Simulation summary

TaWCo₄(101̄0) in No. 186, 8.1 Å thin film by EAM (force field) => surface energy 2.47 J m⁻²
ZrRuAl in P-62m, (10-10) surface, 8.4 Å film by HSE06 (remark: doubtful: it includes the strain energy of another functional's geometry) => surface energy 1.79 J m⁻²
Ca₂AuGa(010) in No. 38, 4.1 Å thin film by r2SCAN+SOC => surface energy 0.71 J m⁻²
ScIn₂N₃(112̄0) in No. 156, 3.5 Å thin film by HSE06 => surface energy 1.32 J m⁻²
ScAlGe(010) in No. 63, 4.9 Å thin film by r²SCAN => surface energy 1.28 J m⁻²
Mg₄IrPtAl₂(112̄0) in No. 187, 6.5 Å thin film by PET-OMat-S (machine-learned potential) => surface energy 1.18 J m⁻²
SrMg₂O₃(010) in No. 71, 8.3 Å thin film by HSE06 => surface energy 0.98 J m⁻²
CdInPSe(112̄0) in No. 160, 4.2 Å thin film by r2SCAN+D4 => surface energy 0.52 J m⁻²
PdNiSn(001) in No. 11, 12.4 Å thin film by SG4 (remark: doubtful: it includes the strain energy of another functional's geometry) => surface energy 1.00 J m⁻²
Hg₄ZnS₅(100) in No. 119, 4.1 Å thin film by LDA (remark: doubtful: it includes the strain energy of another functional's geometry) => surface energy 0.41 J m⁻²
SrCaF2 in R-3m, (10-10) surface, 11.8 Å film by LDA (remark: doubtful: it includes the strain energy of another functional's geometry) => surface energy 0.84 J m⁻²
In₄GaTe₃Se₂(010) in No. 160, 8.4 Å thin film by mBEEF (remark: doubtful: it includes the strain energy of another functional's geometry) => surface energy 0.10 J m⁻²
SrAgZn₂In(010) in No. 44, 8.7 Å thin film by PBEsol => surface energy 0.83 J m⁻²
K₂Li₂SnTe₄(110) in No. 42, 13.0 Å thin film by r²SCAN (remark: doubtful: it includes the strain energy of another functional's geometry) => surface energy 0.23 J m⁻²
Hg₂Zn₂STe₃(010) in No. 8, 10.8 Å thin film by HSE12 (remark: doubtful: it includes the strain energy of another functional's geometry) => surface energy 0.15 J m⁻²
MgCdZnTe₃(010) in No. 44, 6.7 Å thin film by r2SCAN+rVV10 => surface energy 0.44 J m⁻²
Sr₂Sb₂Te(100) in No. 139, 8.6 Å thin film by r2SCAN+SOC (remark: doubtful: it includes the strain energy of another functional's geometry) => surface energy 0.45 J m⁻²
Pd₂AgSb(110) in No. 225, 9.1 Å thin film by PET-MAD-S 1.6 (machine-learned potential) => surface energy 0.82 J m⁻²
CaZrO₃ (calcium zirconium oxide) in No. 148, (101̄1) surface plane, 9.2 Å thin film by rigid-ion Morse (force field) => surface energy 1.86 J m⁻²
Fe4Co in P-3m1, (10-10) surface, 8.4 Å film by MEAM (force field) => surface energy 2.14 J m⁻²
Pd₃Sn₄(101̄1) in No. 166, 11.0 Å thin film by SevenNet-0 (machine-learned potential) => surface energy 0.45 J m⁻²
Nb₂O₂F₃(001) in No. 15, 5.4 Å thin film by PBEsol => surface energy 1.08 J m⁻²
laurionite-type SrHOI(010), 10.5 Å thin film by HSE06 => surface energy 0.42 J m⁻²
Mg3Sc4Al in P4/mmm, (110) surface, 4.9 Å film by PET-MAD-S 1.6 (machine-learned potential) => surface energy 1.17 J m⁻²
CaNiIn₄(110) in No. 63, 4.2 Å thin film by PBEsol => surface energy 0.94 J m⁻²
MoPt₅(010) in No. 65, 11.8 Å thin film by MACE-MPA-0 (machine-learned potential) => surface energy 1.63 J m⁻²
CaF2 in Fm-3m, (311) surface, 9.8 Å film by SG4 (remark: doubtful: it includes the strain energy of another functional's geometry) => surface energy 0.87 J m⁻²; vs experiment: CaF2 (fluorite, Fm-3m): surface energy = 0.45 J/m² (controlled cleavage)
BaIr2GaSn in P4/nmm, (100) surface, 8.9 Å film by r²SCAN => surface energy 0.99 J m⁻²
YB₂C(100) in No. 55, 13.4 Å thin film by LDA (remark: doubtful: it includes the strain energy of another functional's geometry) => surface energy 2.72 J m⁻²
Ti2WAl in P4/mmm, (110) surface, 11.4 Å film by r2SCAN+rVV10 => surface energy 2.65 J m⁻²
V₃Ag₂(110) in No. 139, 4.2 Å thin film by HISS (remark: doubtful: it includes the strain energy of another functional's geometry) => surface energy 1.59 J m⁻²
La₄SSe₅(100) in No. 71, 8.6 Å thin film by PET-OMat-S (machine-learned potential) => surface energy 0.63 J m⁻²